Calculated properties

3R-MoS2 in R3m, sheet, 2 layers
functional: r²SCAN+rVV10
remark: doubtful
electron affinity: 4.33 eV
measured: MoS2 (P63/mmc): electron affinity 4 eV

ZrSnSSe3 in Cm
functional: PBE+D3(BJ)
lattice constant a: 13.74 Å
lattice constant b: 3.757 Å
lattice constant c: 13.07 Å